First-principles data

According to HSE06 on r2SCAN geometries, an O atom (bonded to 1 In, 1 Ga and 2 Zn; 2.57 Å from the defect) at an O vacancy (charge 0; the missing O was bonded to 3 In and 1 Zn; nearest metals In at 1.7 Å, Zn at 2.0 Å, In at 2.5 Å, In at 2.9 Å and In at 2.9 Å) in low-density amorphous InGaZnO4 (5.53 g/cm³) (remark: such values missed their lab check; a learned potential made the glass) has a C_Q (e²qQ/h) of ¹⁷O of -3.18 MHz.